Calculated properties

Task: estimate the r²SCAN result for CrGa2O4 (P-3m1).
Answer: density of states within about 0.2 eV of the Fermi level 0.319 states/eV per atom, spin polarisation near the Fermi level 76.58 % and largest spin moment on one atom 3.326 μB